First-principles data

With harmonic transition-state theory on r2SCAN+rVV10//rev-vdW-DF2, we obtain for the reaction Ru(C2H5)Cp(CO)2* + H* → Ru(C2H5)(CO)2* + CpH* on Ru(0001) precovered with 10.1 H per nm² (periodic surface cell of 1.59 square nanometres) (remark: the same calculation in rev-vdW-DF2 missed its lab check on clean surfaces' barriers; the layer rearranges into a higher form than its reference, and a lower one may exist; the search may have missed a lower arrangement of the layer; a lower path, on which other bonds change too, may exist; only an estimate, as no saddle converged; may be too fast, as any rise to the separated fragments isn't counted) a log10 of the forward rate constant in s⁻¹ at 200 °C, per site at unit coverages of -12.1, a log10 of the forward rate constant in s⁻¹ at 300 °C, per site at unit coverages of -7.6 and a log10 of the forward rate constant in s⁻¹ at 400 °C, per site at unit coverages of -4.4. With harmonic transition-state theory on optB88-vdW//rev-vdW-DF2, we obtain for C-precovered Mo(321) (7.2 × 10¹⁴ C cm⁻²): H2* → 2 H* (periodic surface cell of 1.11 square nanometres) (remark: the same calculation in rev-vdW-DF2 missed its lab check on clean surfaces' barriers; the surface itself rearranges) a log10 of the forward rate coefficient in s⁻¹ at 200 °C of 12.6, a log10 of the forward rate coefficient in s⁻¹ at 300 °C of 12.6, a log10 of the forward rate coefficient in s⁻¹ at 400 °C of 12.6, a log10 of the reverse rate coefficient in s⁻¹ per surface site at 300 °C, for unit coverages of the reacting species of 6.8 and a log10 of the unblocked reaction probability per gas-surface encounter at 300 °C (no blocking by the layer) of 0.0. With harmonic transition-state theory on rev-vdW-DF2, we obtain for the reaction CH2CHCH2O* → CH2CHCH2* + O* on Rh(111) (remark: this method missed its lab check on barriers) a log10 of the forward rate coefficient in s⁻¹ at 200 °C of 6.3, a log10 of the forward rate coefficient in s⁻¹ at 300 °C of 7.6, a log10 of the forward rate coefficient in s⁻¹ at 400 °C of 8.5 and a log10 of the reverse rate coefficient in s⁻¹ per surface site at 300 °C, for unit coverages of the reacting species of 0.4.